When hafnium indium nitride (Hf2InN) (#194) ((11-20)-plane biaxial strain: +3%, cell clamped out of plane) is calculated with PET-MAD-S 1.6 (machine-learned potential), the strain-induced change in total energy is 25.12 meV per atom and the direction-averaged in-plane stress σ_ip (positive for tension) is 7.431 GPa. When YGaCO (#166) (uniaxial strain ∥ [1-100]: -1.5%) is calculated with r2SCAN meta-GGA, the strain-induced change in total energy is 2.651 meV per atom and the uniaxial tensile stress (negative in compression) is -4.170 GPa. We ran Stillinger-Weber (force field) on ordered Cd0.8Hg0.2Se0.2Te0.8 (#82) (uniaxial strain ∥ [110]: +2.4%) and found that its strain-induced change in total energy is 2.901 meV per atom and its uniaxial tensile stress (negative in compression) is 1.198 GPa. We ran PET-OMAD-S+D3(BJ) (machine-learned potential) on magnesium mercury zinc telluride (MgHg2Zn3Te6) (#156) (uniaxial strain ∥ [0001]: -1.2%) and found that its strain-induced change in total energy is 0.912 meV per atom and its uniaxial tensile stress (negative in compression) is -0.815 GPa. When AlB3N4 (#215) (uniaxial strain ∥ [111]: +3%) is calculated with DFT-LDA, the strain-induced change in total energy is 12.32 meV per atom and the uniaxial tensile stress (negative in compression) is 19.24 GPa. When Li6YLuAs4 (C2/m) (+3% biaxial strain in the (100) plane) is calculated with PET-OMat-S (machine-learned potential), the strain-induced change in total energy is 12.75 meV per atom and the direction-averaged in-plane stress σ_ip (positive for tension) is 3.685 GPa. When zinc-blende cadmium(II) sulfide ([001]–[110] shear strain: +4.5%) is calculated with GGA-PBEsol, the strain-induced change in total energy is 4.105 meV per atom and the τ_shear is 1.185 GPa. We ran vdW-DF3-opt1 on NaBiHf2O6 (Imm2) (-1% uniaxial strain along [001]) and found that its strain-induced change in total energy is 0.826 meV per atom and its uniaxial tensile stress (negative in compression) is -1.893 GPa. When 2H-gallium monophosphide ((10-10)-plane biaxial strain: +1.5%, cell clamped out of plane) is calculated with GFN1-xTB (tight binding), the strain-induced change in total energy is 5.097 meV per atom and the direction-averaged in-plane stress σ_ip (positive for tension) is 2.333 GPa. We ran GGA-PBEsol on beryllium zinc selenide (BeZnSe2) (#160) (+3% axial strain along [0001] at fixed cross-section) and found that its strain-induced change in total energy is 7.083 meV per atom and its uniaxial tensile stress (negative in compression) is 4.122 GPa. We ran GAM on α-quartz silicon(IV) oxide (+1.5% axial strain along [0001] at fixed cross-section) and found that its strain-induced change in total energy is 0.480 meV per atom and its uniaxial tensile stress (negative in compression) is 1.600 GPa. We ran DFT-LDA on hcp Ru (P63/mmc) (+1.5% uniaxial strain along [0001]) (remark: doubtful) and found that its strain-induced change in total energy is 5.428 meV per atom. When yttrium bismuth oxide (Y2BiO2) (#139) (biaxially strained by -1.2% in the (100) plane) is calculated with SevenNet-l3i5 (machine-learned potential), the strain-induced change in total energy is 1.668 meV per atom and the direction-averaged in-plane stress σ_ip (positive for tension) is -1.072 GPa. When zinc-blende GaN (F-43m) (-3% biaxial strain in the (110) plane) is calculated with r2SCAN+D3(BJ), the strain-induced change in total energy is 28.30 meV per atom and the direction-averaged in-plane stress σ_ip (positive for tension) is -13.48 GPa. We ran PET-OMat-S (machine-learned potential) on the Y-Fe-Ru-Ni compound Y4FeRuNi2 (#139) (biaxially strained by -0.75% in the (110) plane) and found that its strain-induced change in total energy is 1.074 meV per atom and its direction-averaged in-plane stress σ_ip (positive for tension) is -1.220 GPa. When CdZn5S4Se2 (#156) ([0001]–[11-20] shear strain: +6.75%) is calculated with DFT-LDA, the strain-induced change in total energy is 7.431 meV per atom and the τ_shear is 1.699 GPa.